Computed values

compound	case	theory	remark	reaction energy for dissociation at 0 K [eV]
the gas-phase dissociation MnBr3⁺ (rearranged) → MnBr2⁺ + Br	-	ωB97M-V//ωB97X-D3(BJ)	not checked against measurements; spin-contaminated	1.90
gas-phase dissociation InMe2(hfac)⁺ → InMe(hfac)⁺ + CH3	hfac: hexafluoroacetylacetonato	ωB97M-V//ωB97X-D3(BJ)	not checked against measurements	0.65
gas-phase dissociation Pt(MeCp)Me2⁺ → Pt(MeCp)Me + CH3⁺	-	ωB97M-V//ωB97X-D3(BJ)	not checked against measurements; a ground state's spin is unsure	5.59
fragmentation pathway [CF₃CH₂OH]⁺ → OCH₂CF₃ + [H]⁺ (gas phase)	parent molecule: 2,2,2-trifluoroethanol	ωB97M-V//ωB97X-D3(BJ)	not checked against measurements	6.97